Ba2Zn3Si in Fmmm
functional: r2SCAN
G-modulus: 22 GPa
Young modulus: 54 GPa